DFT results

Within rev-vdW-DF2//r2SCAN+rVV10, the reaction Ta(NMe2)5 → Ta(NMe2)4* + NMe2* (Ta(NMe2)5 = pentakis(dimethylamido)tantalum) at a full inhibitor layer of aniline (bound by aniline → C6H6N* + ½ H2; 1.9 per nm²), less one molecule per cell, on Ru (0001), bare (1.57 nm² cell) (remark: not checked against measurements; an unconfirmed saddle) is found to have a transition-state energy (relative to the separated reactants) of -0.19 eV, an activation barrier (from the adsorbed state) of 0.88 eV and a shift of the transition-state energy by the inhibitor (inhibited less uninhibited surface, each at its best site) of 1.41 eV.